Sc6Te2Zn (#189) by DFT (PBEsol) → ΔHf -0.7 eV/atom
S2Sc6SeTe3 (#12) by DFT (PBEsol) → ΔHf -1.6 eV/atom
Ba2Li2S5Th (#12) by HSE06 hybrid DFT → ΔHf -2.1 eV/atom
AsNV2 (#194) by DFT-LDA (remark: doubtful: it includes the strain energy of another functional's geometry) → ΔHf -1.0 eV/atom